| formula | symmetry | theory | wavenumber of the lowest-lying optical phonon at the Brillouin zone centre (negative if imaginary) [cm^-1] |
|---|---|---|---|
| TiC3O8 | No. 12 | PBE | -860.3 |